| crystal | symmetry | method | remark | result |
|---|---|---|---|---|
| TiV4Mo3 | P4/mmm | r2SCAN | - | Drude plasma energy ħΩ_p 6.26 eV; Fermi velocity vF (rms) 4.81 ×10⁵ m/s; bulk resistivity × electron mean free path 6.71 ×10⁻¹⁶ Ω m²; ħω_p,min 6.21 eV; maximum plasma frequency 6.36 eV; ρλ along the most favorable axis 6.70 ×10⁻¹⁶ Ω m² |
| FeN2Se2 | C2/m | r2SCAN+rVV10 | - | mass density 4.05 g/cm3 |
| ThCr2Si2-type Ni2PrAs2 | - | r2SCAN | - | unscreened Drude plasma energy 4.45 eV; unscreened plasma energy (minimum over polarisation directions) 4.17 eV; lowest plasmon energy ħω_pl 17.01 eV; localized surface plasmon resonance quality factor −ε1/ε2 at 633 nm 0.19; solar absorptance αs (opaque) 45 %; luminous transmittance T_lum for a 10 nm thin film 36 % |
| Mn11FeP12O48 | Pm | r2SCAN+U | - | Mn 3d electron count per atom (filled states) 4.9; centre of gravity of the occupied Mn 3d states with respect to the top of the valence band -3.45 eV; Fe 3d electron count per atom (filled states) 5.6; centre of gravity of the occupied Fe 3d states with respect to the top of the valence band -6.11 eV; P 3p electron count per atom (filled states) 1.0; centre of gravity of the occupied P 3p states with respect to the top of the valence band -5.67 eV |
| Y2FeC2 | C2/m | r2SCAN | - | slope of ln(magnetic moment) vs. ln(volume) 1.38; inverse volume compressibility 99.3 GPa |
| Zr4RuN2 | Cmcm | r2SCAN | - | mean Bader effective charge QB of Zr 1.55 e; mean Bader effective charge QB of Ru -2.34 e; mean Bader effective charge QB of N -1.94 e |
| NbPtGa | P-6m2 | r2SCAN | - | shortest Pt–Ga bond length 2.53 angstrom; first-neighbor distance r(Nb–Nb) 2.84 angstrom |
| AlNi9V2 | P4/mmm | r2SCAN + spin-orbit coupling | - | orbital magnetic moment of vanadium with spins along c -0.010 μ_B; m_orb(V) for M ∥ a -0.005 μ_B |
| Mn2CrV8 | C2/m | r2SCAN | - | ⟨V_Bader⟩(V) 12.2 Å³; ⟨V_Bader⟩(Cr) 14.2 Å³; ⟨V_Bader⟩(Mn) 14.7 Å³ |
| C7H14Cl2N6OS2 | P-1 | r2SCAN + spin-orbit coupling | - | energy separation of the spin-split valence bands 0.00 meV; VB spin-splitting coefficient α 0.00 eV Å; conduction band spin-splitting energy 0.00 meV; spin-splitting coefficient α for conduction electrons 0.00 eV Å |
| (NH4)2VOF4·H2O | P2_1/c | HSE06 | - | computed min. direct gap 4.46 eV |
| CoMoB | Pnma | r2SCAN | - | reflectivity at 450 nm 55 %; reflectivity at 550 nm 59 %; reflectivity at 633 nm 62 %; reflectivity at 650 nm 63 % |
| SrYMg6 | Amm2 | r2SCAN | - | ⟨V_Bader⟩(Sr) 22.1 Å³; ⟨V_Bader⟩(Y) 24.2 Å³; ⟨V_Bader⟩(Mg) 28.5 Å³ |
| CuCaRb2F6 | P4/mmm | r2SCAN | - | atomic volume 15.5 A^3/atom |
| Al2Au2Dy | P4/nmm | r2SCAN | 4f levels left out | computed energy gap including spin-orbit interaction 0.00 eV |
| Rb4MgH6 | P4/mnc | r2SCAN | - | modulus of the magnesium nuclear quadrupole coupling e²Qq/h 7.25 MHz; frequency of the uppermost Mg NQR line 2.17 MHz |